[RPBE] Al3Nb (space group I4/mmm), off-center Cl on Nb's site, D022 structure (remark: not checked against measurements): formation energy above that of the most favorable Cl site, at the Al-rich extreme where the formation energy of a native defect falls to zero = 0.00 eV, formation energy above that of the most favorable Cl site, at the Nb-rich extreme where the formation energy of a native defect falls to zero = 0.99 eV, relative formation energy of Cl (most stable site = 0) at chemical potentials midway between the two limits = 0.00 eV
[r2SCAN+rVV10//rev-vdW-DF2] the reaction IrH(PF3)2* → Ir(PF3)2* + H* on Ir(111) (remark: this method puts whole depositions too far uphill): ΔE_rxn (species adsorbed separately) = -0.01 eV
[PBEsol] hydroxylated bixbyite-type In₂O₃(111) (3.4 bridging OH nm⁻²), band of the antisymmetric Mo-O stretch of O bonded to In and Mo (2 modes per cell) at the reacting site after the step O-H* + MoO2Cl2 → O-MoO2Cl* + HCl, cell area 1.8 nm² (remark: the product may have lower forms): average interatomic distance in the bonds that stretch = 1.735 Å
[r2SCAN+rVV10] Ru(0001), with a full layer of H in fcc hollows, reaction SiMe3(NMe2) → C5H14NSi* + H* (by C-H scission; SiMe3(NMe2) = (dimethylamino)trimethylsilane), 1.01 nm² cell (remark: a structure isn't fully relaxed; the saddle may be that of another motion): C–H separation at the saddle point for the bond that breaks = 2.31 Å, lower bound on the saddle-point imaginary frequency = 66 1/cm, ZPE correction to E_TS (reference: separated reactants) = -0.09 eV
[ωB97M-V//ωB97X-D3(BJ)] gaseous B(SiH3), name: (silyl)boron (remark: not checked against measurements): E(neutral) − E(anion) at the anion's equilibrium geometry = 1.06 eV
[rev-vdW-DF2//r2SCAN+rVV10] H-terminated 4H-SiC(0001), neutral As atom on Si's site, 0.98 nm² supercell (remark: r2SCAN+rVV10 missed its lab check; a state is metallic, and so sensitive to the k-mesh): segregation energy from the fifth atomic layer to the top atomic layer (negative if favourable) = -0.22 eV, segregation energy from the fifth atomic layer to the third atomic layer (negative if favourable) = -0.01 eV, segregation energy from the fifth atomic layer to the top atomic layer, with that site's H gone to the gas as ½ H2 (negative if favourable) = -2.23 eV
[ωB97X-D3(BJ)] bimolecular oxidative-addition reaction between Ni(CO)₃(g) and CH₃OH(g) producing NiH(CH₃O)(CO)₃(g) (remark: the path may end in a higher isomer of the product): partial charge on the product's nickel atom (Hirshfeld scheme) = 0.05 e
[scalar-relativistic CCSD(T)] molybdenum–rhodium neutral-atom pair in isolation, lowest electronic state found, classical scattering, repulsive part of the potential, vs. center-of-mass energy (remark: not checked against measurements; less sure, as one determinant describes the pair poorly): cross section for momentum transfer at an energy of 100 eV = 4.45 Å², cross section for momentum transfer at an energy of 300 eV = 3.00 Å², cross section for momentum transfer at an energy of 1000 eV = 1.78 Å², cross section for momentum transfer at an energy of 3000 eV = 0.956 Å²
[rev-vdW-DF2] Ni(CH2CHCH) adsorbed on Ni(111): shortest nickel-nickel bond from adsorbate to surface = 2.30 Å, nearest surface Ni distance from adsorbate C = 2.00 Å, nearest surface Ni distance from adsorbate H = 1.83 Å, Ni–C bond distance in the adsorbate = 1.95 Å, longest carbon-hydrogen bond length in the adsorbate = 1.14 Å, maximum C-C bond length within the adsorbate = 1.45 Å
[r2SCAN on r2SCAN+rVV10 geometries] bare Pnma-NiSi(010) (shortest cell edge along b), surface Si atom (bonded to 4 Ni and Si, and to Cl of the adsorbate; 0.1 Å above the adsorbate-free surface's top heavy atom) beside reacted SiHCl3 (split into Cl2HSi (on Ni and Si) and Cl (on Si)), at a coverage of 0.89/nm² (remark: the thin slab distorts; the surface is metastable, as it has a lower form; other products may be lower): Bader atomic charge q(Si) in the electronic ground state = 0.85 e, q_Bader(Si) with the core hole (hole charge included) = 0.07 e
[r2SCAN+rVV10] free-standing (0001) film of 4 cation layers cut from hexagonal (P-3m1) La2O3, planes indexed in a 3.9 × 3.9 × 6.1 Å lattice, (2×2) surface mesh, loading of 3 H₂O/53 Å² on each face (remark: not checked against measurements; the film left that phase as it relaxed, and what it became depends on the search; the phase may yet survive in DFT): average cation Bader charge in cation layer 1 from the surface (averaged over both surfaces) = 2.14 e, average cation Bader charge in cation layer 2 from the surface (averaged over both surfaces) = 2.11 e
[HSE06] amorphous gallium zinc oxide (Ga:Zn = 1:5 in atomic ratio) with interstitial chlorine, E_F at the CBM, referenced to ½Cl₂ (remark: a learned potential made the glass; not checked against measurements): SD of E_form over sites (charge state -1) = 0.33 eV